compound & space group & system & functional & remark & result \\
\hline
TaPt4 & I4/m & - & r2SCAN & - & lattice parameter along the a axis 6.300 Å; unit-cell parameter c 3.925 Å; crystal density 20.49 g cm⁻³; average nearest-neighbour interatomic distance 2.772 Å; shortest nearest-neighbor distance 2.769 Å \\
InAlSe2 & Cc & As substituting for Se (site 2 of 2), 1 in 16 & PET-MAD-S 1.6 (machine-learned potential) & doubtful: it relaxed to a cell whose proportions differ from the given one's by over 8% & substitutional energy 1.33 eV \\
Cs2K2CdAs2 & R-3m & - & PBEsol & - & K$_0$ 14 GPa \\
silver indium selenide (AgInSe$_2$) & R-3m, no. 166 & - & r2SCAN & - & mean density of states in a window of roughly ±0.4 eV centred on E$_F$ 0.304 states/eV per atom \\
KPbBi intermetallic & P6$_3$mc, no. 186 & - & SevenNet-l3i5 (machine-learned potential) & - & volume per atom 44.4 Å3/atom \\
Ag1 Al2 Pt1 Ti2 & #187 & (11-20)-oriented surface, 6.6 Å film & r2SCAN+SOC & - & E$_{vac}$ − E$_F$ 4.72 eV \\
NbRh$_2$Al intermetallic & - & film, in (110) orientation,, thickness ≈ 8 Å & r2SCAN & - & E$_{vac}$ − E$_F$ 4.56 eV \\
Y$_2$Ru$_3$PtSi$_4$ (yttrium ruthenium platinum silicide) & P-4m2, no. 115 & - & PBEsol & - & mean density of states in a window of roughly ±0.4 eV centred on E$_F$ 0.446 states/eV per atom \\
(11-20)-oriented CdInSbS surface & R3m, no. 160 & 8.8 Å thin film & r2SCAN & - & conduction band minimum below the vacuum level 3.82 eV \\
hexagonal ditungsten trinitride & - & - & rVV10 & - & mean density of states in a window of roughly ±0.4 eV centred on E$_F$ 0.403 states/eV per atom \\
Co$_2$PdSi$_2$ (cobalt palladium silicide) & P4/mbm, no. 127 & (100) slab, 13.2 Å thin film & HSE06 & doubtful: it includes the strain energy of another functional's geometry & surface energy 2.36 J m-2 \\
CsAgZrF$_6$ (cesium silver zirconium fluoride) & P312, no. 149 & $\mathrm{F_{i}}$[0], 27-atom simulation cell & TASK & - & total magnetization of the cell 1 μB; maximum local spin moment 0.587 μB \\
ThIr$_2$Ge$_2$ (thorium iridium germanide) & Cmme, no. 67 & - & HSE06 & - & mean density of states in a window of roughly ±0.4 eV centred on E$_F$ 0.380 states/eV per atom \\
Hf$_3$PtAl$_3$Ge$_2$ (hafnium platinum aluminum germanide) & P-62m, no. 189 & - & SG4 & - & mean density of states in a window of roughly ±0.2 eV centred on E$_F$ 0.692 states/eV per atom \\
KCdSbCl$_6$ & P312, no. 149 & - & PBEsol & - & second-order elastic constant C$_{33}$ 12.66 GPa; second-order elastic constant C$_{44}$ 6.09 GPa; isotropic Poisson ratio (VRH) 0.331; speed of sound (longitudinal, polycrystalline) 2.732 km s⁻¹; v$_t$ (polycrystal) 1.373 km s⁻¹; Debye characteristic temperature from elastic data 146.7 K \\
ZrTiMoPd & F-43m & - & PBEsol & without LO-TO splitting & ω$_{max}$(Γ) 235 cm-1 \\